Computed values

We ran r2SCAN meta-GGA on the (110) facet of La2Re2O7 (Fd-3m) and found that its surface energy is 1.06 J/m².
When pre-perovskite lead titanium oxide (I4/m) is calculated with G₀W₀@r²SCAN (with r²SCAN's spin-orbit coupling added), the minimum vertical band gap from one-shot GW with spin-orbit coupling is 4.06 eV and the calculated minimum direct gap minus fundamental gap from G0W0 with spin-orbit coupling is 0.00 eV.